Simulation summary

| Formula | Symmetry | System | Theory | Remark | Result | measured |
|---|---|---|---|---|---|---|
| trigonal ordered Hg0.5Zn0.5Se | #156 | - | DFT-PBE | - | volume 27 Å³ per atom | - |
| trigonal Al3CuPt | #156 | neutral vacancy on the Cu sublattice (V_Cu), 30-atom cell, from the pure elements | DFT-PBE | - | formation energy 0.8 eV | - |
| cubic trimagnesium diphosphide (Mg3P2) | #224 | (1 1 1) facet, 7.0 Å film | DFT-r2SCAN | - | electron affinity 2.4 eV | - |
| rhombohedral SiC3 | #160 | - | HSE06@PBE | - | calculated smallest direct gap 4.196 eV | - |
| rhombohedral ordered Ba0.2Sr0.8 | #166 | neutral vacancy on the Sr sublattice (V_Sr) (next to 3 Ba and 9 Sr), 35-atom cell | LAK | - | density of states within about 0.4 eV of the Fermi level 1.209 states/eV per atom | - |
| trigonal ordered Ga0.5Al0.5N | #156 | neutral vacancy on the Ga sublattice (V_Ga) (site 1 of 2), 32-atom cell, from the pure elements | DFT-PBEsol | - | formation energy 7.5 eV | - |
| orthorhombic ordered In0.5Ga0.5P0.5As0.5 | #31 | (1 0 0) facet, 6.2 Å film | HSE06@PBE | - | calculated smallest direct gap 1.149 eV | - |
| orthorhombic KO4Cl | #62 | (0 0 1) facet, 11.2 Å film | PET-OMAD-S (machine-learned potential) | - | surface energy 0.1 J/m² | - |
| rubidium molybdenum telluride (RbMo3Te3) | P6_3/m | potassium substitutional on rubidium, 1 of 4 replaced | DFT-PBEsol | - | substitution energy 0.1 eV | - |
| Sn2STe | Cm | (010) surface, 4.3 Å film | DFT (LDA) | - | calculated smallest direct gap 1.291 eV | - |
| aluminium nitride (AlN) | - | (10-10) facet, 8.1 Å film | HSE06+D3(BJ) | - | electron affinity 2.7 eV | AlN (wurtzite, P63mc): electron affinity = 1.9 eV (298 K) |
| SrBiSbO6 | P312 | - | DFT-PBEsol | - | calculated band gap 1.7 eV | - |
| tetragonal ordered CsPbI0.5Br2.5 | #139 | - | DFT-r2SCAN | - | formation energy -1.5 eV per atom | - |
| anatase-type zirconium(IV) oxide | - | (1 0 0) facet, 10.1 Å film | HSE06@PBE | - | ionization potential 7.7 eV | - |
| orthorhombic ordered Si1.5Ge0.5C | #44 | (1 0 0) facet, 8.1 Å film | DFT-r2SCAN | - | electron affinity 5.0 eV | - |
| Nb4N5 | I4/m | (001) surface, 8.6 Å film | PET-OMat-S (machine-learned potential) | - | surface energy 1.1 J/m² | - |
| Al6N5P | P3m1 | - | DFT-PBE | - | density of states within about 0.4 eV of the Fermi level 0.076 states/eV per atom | - |
| monoclinic Se2SiO6 | #14 | - | DFT-PBEsol | doubtful: it includes the strain energy of another functional's geometry | formation energy -1.4 eV per atom | - |
| orthorhombic ordered Ta0.5Nb0.5P | #44 | (0 1 0) facet, 6.7 Å film | DFT-HSE06 | doubtful | work function 5.1 eV | - |
| orthorhombic Mo2W | #69 | - | DFT (LDA) | - | density of states within about 0.2 eV of the Fermi level 0.581 states/eV per atom; mean Fermi velocity 7.441 10⁵ m/s | - |
| trigonal TaWTiC3 | #156 | (11-20) facet, 7.7 Å film | DFT-PBEsol | - | surface energy 3.4 J/m² | - |
| orthorhombic MoNbN2 | #25 | Ta substitutional on Nb (Ta_Nb), 1 in 8 | DFT-r2SCAN | - | lattice constant a 2.856 Å; lattice constant b 2.907 Å; lattice constant c 5.034 Å; mean distance from the doped site to its 6 nearest neighbours 2.190 Å; change in volume per atom -0.018 % | - |
| Al2Ga2Sb3Bi | Pmm2 | - | DFT-PBEsol | - | density 5.378 g/cm³; mean distance to the nearest neighbour 2.668 Å; lattice constant a 4.381 Å; lattice constant b 8.771 Å; lattice constant c 6.168 Å; mean distance from Ga to its 4 nearest neighbours 2.675 Å | - |
| orthorhombic ordered SnS1.5Se0.5 | #31 | ultrathin sheet, 1 layer | PBE+D3(BJ) | - | mean distance to the nearest neighbour 2.606 Å; height between the outermost atoms 3.118 Å; lattice constant a 3.705 Å; lattice constant b 6.408 Å | - |